Simulation summary

## In2NiCa (space group Cmcm, no. 63), element: In
r2SCAN, harmonic results
r2SCAN rms vibrational amplitude of In per Cartesian direction at 298 K: 0.094 angstrom